Simulation summary

1. ZrTaSi$_{2}$ (space group Pm): GGA-PBE density of states N(E) averaged over approximately E$_{F}$ ± 0.4 eV 0.443 states/eV per atom
2. spinel LiV$_{2}$O$_{4}$, under uniaxial strain of -1.5% in the [001] direction: LDA density of states N(E) averaged over approximately E$_{F}$ ± 0.4 eV 0.673 states/eV per atom, DOS spin polarization near E$_{F}$ 54.67 %, max. atomic spin moment m$_{s}$ 0.975 μ_B
3. CoZn$_{5}$O$_{6}$ (space group Cm): GGA-PBE (remark: not the ground state; doubtful) density of states N(E) averaged over approximately E$_{F}$ ± 0.4 eV 0.098 states/eV per atom, DOS spin polarization near E$_{F}$ -82.05 %
4. Nb2WMoS8 (space group Cm), -1.2% biaxial strain in the (100) plane: GFN1-xTB (tight binding) density of states N(E) averaged over approximately E$_{F}$ ± 0.4 eV 0.637 states/eV per atom